{"formula": "a 3-layer stack of α-In2Se3-type Ga2Se3 (fourfold side down) in AbBcA BcCaB CaAbC stacking", "case": "sites lettered from the bottom, anions in capitals", "xc": "DFT-LDA", "remark": "not checked against measurements; rough, as the gap is nearly or fully closed", "out-of-plane potential difference (top minus bottom, in vacuum) [mV]": -2207.3, "out-of-plane 2D polarization (positive upward) [pC/m]": -19.544}